Ti4C2BiSb (P-6m2) by DFT (r2SCAN) -> absorption of a small sphere in water (400 to 700 nm) 16 μm²/μm³, absorption of a small sphere in water (700 to 1350 nm) 5.5 μm²/μm³
AgAu4Sn (C2/m) by DFT (r2SCAN) -> absorption of a small sphere in water (400 to 700 nm) 21 μm²/μm³, absorption of a small sphere in water (700 to 1350 nm) 2.3 μm²/μm³
NbAu8 (I4/mmm) by DFT (r2SCAN) -> absorption of a small sphere in water (400 to 700 nm) 20 μm²/μm³, absorption of a small sphere in water (700 to 1350 nm) 3.9 μm²/μm³
Hf2CoAl8 (P4/mmm) by DFT (r2SCAN) -> absorption of a small sphere in water (400 to 700 nm) 13 μm²/μm³, absorption of a small sphere in water (700 to 1350 nm) 5.7 μm²/μm³
Ba<sub>2</sub>ZnSi (#11) by DFT (r2SCAN) -> absorption of a small sphere in water (400 to 700 nm) 18 μm²/μm³, absorption of a small sphere in water (700 to 1350 nm) 6.0 μm²/μm³
Pd (Im-3m) by DFT (r2SCAN) -> absorption of a small sphere in water (400 to 700 nm) 18 μm²/μm³, absorption of a small sphere in water (700 to 1350 nm) 2.6 μm²/μm³
Ca<sub>2</sub>ScPt<sub>2</sub> (#15) by DFT (r2SCAN) -> absorption of a small sphere in water (400 to 700 nm) 27 μm²/μm³, absorption of a small sphere in water (700 to 1350 nm) 6.5 μm²/μm³
Cu2MnSn (Fm-3m) by DFT (r2SCAN) -> absorption of a small sphere in water (400 to 700 nm) 14 μm²/μm³, absorption of a small sphere in water (700 to 1350 nm) 7.1 μm²/μm³